At the DFT-r2SCAN level, a neutral Ir-on-vanadium antisite defect in intermetallic VIr3 in I4/mmm, no. 139 (32-atom host supercell) shows a DOS near EF (about ±0.4 eV) of 0.771 states/eV per atom.
According to r2SCAN+rVV10, CoGeNi3Si3 in Pm, no. 6 has a DOS near EF (about ±0.4 eV) of 0.279 states/eV per atom.
According to optB86b-vdW+U, ScTiBiAlO6 in R3 has a DOS near EF (about ±0.4 eV) of 0.157 states/eV per atom, a spin polarization near the Fermi level of 27.71 % and a largest atomic spin magnetic moment of 0.475 μB.
According to DFT-PBEsol, intermetallic Pt2CuAl6 in P-3m1, no. 164 has a DOS near EF (about ±0.4 eV) of 0.345 states/eV per atom.